With HSE12s, we obtain for a (111) film of Pd6Zn2B (thickness ≈ 9 Å, indices referred to the ordered cell, Ni substituted for the outermost Pd) a calculated band-gap energy of 0.00 eV.
With DFT-HSE06, we obtain for Nb8Cu in Fmmm a calculated band-gap energy of 0.00 eV.
With DFT-r2SCAN, we obtain for Pd4Co3CuO8 in No. 166 a calculated band-gap energy of 0.00 eV.
Calculations on BaIrIn2(11-20) in No. 160 (4.7 Å thick layer) with HSEsol yield a calculated band-gap energy of 0.00 eV.
Calculations on Y3Ni2Zn(101) in No. 123 (6.5 Å thick layer) with HISS yield a calculated band-gap energy of 0.00 eV.
Calculations on a (100) film of Mg6AuGa (about 7 Å thick ({110} on the underlying tetragonal axes)) with DFT-HSE06 yield a calculated band-gap energy of 0.00 eV.
Calculations on Zr8NO2 in No. 164 with DFT-r2SCAN yield a calculated band-gap energy of 0.00 eV.
With DFT-HSE06, we obtain for the (100) surface of CuGa2AsTe2 in I-4m2 (4.2 Å film) a calculated band-gap energy of 1.06 eV.
With DFT-HSE06, we obtain for SrCuAlN in No. 129 a calculated band-gap energy of 0.00 eV.
Calculations on a sheet of HfSeH2 in R-3m (1 layer) with DFT (LDA) yield a calculated band-gap energy of 0.64 eV.
Calculations on the (110) surface of V5Mo4Rh in P4/mmm (8.6 Å film) with HSE12 yield a calculated band-gap energy of 0.00 eV.
Calculations on TaPt8(110) in No. 139 (5.9 Å thick layer) with DFT-HSE06 yield a calculated band-gap energy of 0.00 eV.
With DFT-HSE06, we obtain for CdHgSSe(11-20) in No. 156 (8.5 Å thick layer) a calculated band-gap energy of 2.07 eV.
Calculations on CaAlSiH(11-20) in No. 156 (10.3 Å thick layer) with DFT (LDA) yield a calculated band-gap energy of 0.52 eV.
Calculations on TiVGe in No. 139 with DFT-HSE06 yield a calculated band-gap energy of 0.00 eV.
With HISS+SOC, we obtain for LaSc2Al2(100) in No. 127 (4.3 Å thick layer) a calculated band-gap energy of 0.00 eV.